Calculated properties

Crystal & Symmetry & Method & Result \\
\hline
Tl2GeCl2F4 & C2/m & r²SCAN+rVV10 shifted to the HSE06 gap & long-wavelength limit of the optical refractive index n∞ 1.87; high-frequency relative permittivity 3.49; index of refraction n for 589 nm light 1.91; birefringence Δn at long wavelengths 0.025; birefringence at 589 nm 0.025; constringence 30 \\
La2RhPt3Ga4 & P-4m2 & r2SCAN & formation energy from the elements -1.05 eV per atom \\
NiAu2GaO6 & C2/c & r²SCAN+U & mean atomic volume 11.3 Å3/atom \\
C8H10N4 & P21/c & r²SCAN+rVV10 & effective mass of electrons 2.70 m_0 \\